* CdTe₀.₃₇₁S₀.₆₂₉ (space group F4̄3m), chemically disordered alloy: r2SCAN+rVV10 average Cd–Te bond length 2.80 angstrom, average Cd–S bond length 2.55 angstrom
* T2-MgAl2C2 (space group P-3m1), Li on Mg's site: r2SCAN with HSE06 band edges charge-state transition level (0/-1) referenced to the VBM 0.02 eV, charge-state transition level (0/-1) under the CBM 2.47 eV
* Ca5Pd2In (space group I4/mcm), (110) surface, ending in 2 Ca over Ca2In2: r2SCAN work function 2.97 eV
* α-alumina (space group R3̄c), Ti on the Al site complexed with C on the Al site: HSE06 (remark: C_Al–Ti_Al(-3) has rearranged away from the named sites) metastable charge-state transition level (-2/-3) referenced to the VBM 5.75 eV, metastable charge-state transition level (-2/-3) under the CBM 2.35 eV